DFT results

At the PET-OMAD-S (machine-learned potential) level, TaNb₂WSi₄ (No. 160) (remark: doubtful: it relaxed to a cell whose proportions differ from the given one's by over 8%) shows a C44 of 106.2 GPa.

At the SevenNet-l3i5 (machine-learned potential) level, KMo₂AgC₂ (No. 187) shows a C44 of 27.25 GPa.

According to PET-OMat-S (machine-learned potential), V6AlSiC4 (P-6m2) has a C44 of 165.2 GPa.

According to MACE-MPA-0 (machine-learned potential), HfMnB (No. 189) has a C44 of 141.2 GPa.

According to PET-OMAD-S (machine-learned potential), Pt2NI (P-4m2) (remark: doubtful: it relaxed to a cell whose proportions differ from the given one's by over 8%) has a C44 of 4.10 GPa and a ν_VRH of 0.451.

According to PET-MAD-S 1.6+D3(BJ) (machine-learned potential), TiSn4S8Se2 (P3m1) has a C44 of 10.09 GPa.

According to MACE-MPA-0 (machine-learned potential), Zr₂Ir₃Pt₃B₂ (No. 99) (remark: doubtful: it relaxed to a cell whose proportions differ from the given one's by over 8%) has a C44 of 26.23 GPa.

According to PET-OMat-S (machine-learned potential), Mg2SeTe (R3m) has a C44 of 11.05 GPa, a ν_VRH of 0.349, a longitudinal acoustic velocity (polycrystalline average) of 4.049 km s⁻¹, a transverse acoustic velocity vT in polycrystalline form of 1.949 km s⁻¹ and an elastic Debye temperature θD of 208.5 K.

According to PET-MAD-S 1.6 (machine-learned potential), TaP (No. 187) (on the lattice of MoP) has a C44 of 246.6 GPa.

At the PET-MAD-S 1.6 (machine-learned potential) level, In2AlBi3 (P3m1) shows a C44 of 17.79 GPa.

According to Stillinger-Weber (force field), ordered ZnS₀.₇₅Te₀.₂₅ (No. 156) has a C44 of 25.87 GPa, a ν_VRH of 0.349, a longitudinal acoustic velocity (polycrystalline average) of 5.840 km s⁻¹, a transverse acoustic velocity vT in polycrystalline form of 2.812 km s⁻¹ and an elastic Debye temperature θD of 334.8 K.

At the LDA level, VAl (P4/mmm) shows a C44 of 134.2 GPa.